## TaNbMo2Ir4Si4 (Pm), -2.4% biaxial strain in the (001) plane, other dimensions held
PET-OMat-S (machine-learned potential) results
energy relative to the unstrained cell: 31.12 meV/atom
mean in-plane stress, positive in tension: -15.06 GPa